First-principles data

- Ir$_5$Ga (P6$_3$/mcm), (0001) surface plane: DFT (r2SCAN) surface energy γ 2.1 J/m^2
- Na4Mg3Sb2O10 (P-1): DFT (r2SCAN) density 4.26 g/cm³, energy relative to the most stable decomposition products 10 meV per atom, cohesive energy (E$_{coh}$) 4.45 eV per atom
- ZrCl$_2$ (zirconium dichloride) (R-3m), (0001) surface plane: r2SCAN+rVV10 semi-local DFT ionization potential (IP) 4.11 eV, semilocal EA 3.12 eV
- Tl(BF4)F2 (Pnma): r2SCAN+rVV10 average volume per atom 13 Å³/atom
- RbBiF$_6$ (rubidium hexafluorobismuthate) (R-3): r2SCAN+rVV10 total magnetic moment per atom 0.0 μB/atom
- GaSe with Cd impurities at 10^17.5 cm⁻³, grown at 600 °C under conditions corresponding to 0 on a scale from anion-poor (0) to anion-rich (1): VASP (PBEsol) log10 of the hole concentration in cm⁻³ 5.648, acceptor level measured from the valence-band edge 0.0635 eV, chemical-potential supersaturation -0.185 eV
- Zr$_2$Rh$_2$Pb (P4/mbm): DFT-PBEsol formation energy from the elements -0.6 eV per atom
- zinc-blende beryllium selenide: DFT (r2SCAN) calculated band gap 3.1 eV [expt.: band gap 4.2 eV]